formula & space group & case & method & remark & ²⁷Al isotropic hyperfine coupling constant [MHz] & ²⁷Al anisotropic hyperfine constant b (A∥ = a + 2b) [MHz] \\
\hline
aluminium nitride & - & V_N–Be_Al complex, charge -1, spin 1/2, about Cs symmetry, nucleus: Al with 3 N at 1.92 to 1.96 Å, 2.98 Å from the atom with the most spin, mean of 2 alike & DD-PBE0 on HSE06 geometries & the isotropic part lacks core polarization & 86.1 & 14.0 \\
theta-Al2O3 & C2/m & vacancy of O next to a vacancy of O, charge -1, spin 1/2, on the O site with 3 Al at a mean 1.83 Å and the O site with 3 Al at a mean 1.79 Å, about C1 symmetry, nucleus: Al with 6 O at 1.84 to 2.04 Å, 5.28 Å from the atom with the most spin & PBEsol on HSE06 geometries & the isotropic part lacks core polarization & 57.2 & 0.49 \\